DFT results

Task: estimate the MS2 result for ordered Ga₀.₇₅Al₀.₂₅P [No. 8] (remark: doubtful: the k-points may have missed a band edge, or a crossing of bands).
Answer: effective mass of electrons 0.39 m_0

Task: estimate the r²SCAN result for indium(III) oxide [No. 148] (+5.4% shear strain between [0001] and [11-20]).
Answer: effective mass of electrons 0.21 m_0
As measured, unstrained In2O3 (Ia-3) has an electron mass of 0.3 m_e (density-of-states).

Q: What does DFT-LDA give for BeTeO₄ [No. 82]?
A: The effective mass of electrons is 0.59 m_0.

Q: What does r2SCAN+rVV10 give for ZrSi₂O₆ [No. 21]?
A: The effective mass of electrons is 0.58 m_0.

Task: estimate the GGA-PBE result for ordered Sn₀.₇₅Si₀.₂₅O₂ [No. 47] (-1% biaxial strain in the (010) plane).
Answer: effective mass of electrons 0.21 m_0

Q: What does GGA-PBEsol give for cubic Li3Bi [Fm-3m] (-2.25% uniaxial strain along [111])?
A: The effective mass of electrons is 0.35 m_0.

Task: estimate the GGA-PBEsol result for Hf2GeSiO8 [I-4m2].
Answer: effective mass of electrons 0.55 m_0

Q: What does GGA-PBE give for germania [No. 62]?
A: The effective mass of electrons is 0.38 m_0.

Q: What does PBE+D3(BJ) give for ZnCdSSe [No. 25] (at 1.5 GPa)?
A: The effective mass of electrons is 0.11 m_0.

Task: estimate the LAK result for silver nitrate [No. 160].
Answer: effective mass of electrons 0.94 m_0

Q: What does GGA-PBE give for TaPb₂AlO₆ [No. 25] (on the lattice of ScPb2TaO6) (remark: doubtful)?
A: The effective mass of electrons is 0.41 m_0.

Q: What does optB88-vdW give for Li4TaBiNb2O12 [R3] (+3% uniaxial strain along [0001])?
A: The effective mass of electrons is 2.38 m_0.

Q: What does DFT-LDA give for MgKSb [No. 129] (-1.5% biaxial strain in the (001) plane)?
A: The effective mass of electrons is 0.28 m_0.

Q: What does r²SCAN give for BaSrHf2O6 [P4/mmm] (+1.2% shear strain between [110] and [001]) (remark: doubtful: the result may have an error that comes from the set-up or the analysis)?
A: The effective mass of electrons is 0.50 m_0.

Q: What does r²SCAN give for Pb4Zr2Sb2O13 [Imm2] (at 3 GPa)?
A: The effective mass of electrons is 0.36 m_0.

Q: What does mBJ give for ZnHgPI [No. 25] (-2% biaxial strain in the (001) plane)?
A: The effective mass of electrons is 0.24 m_0.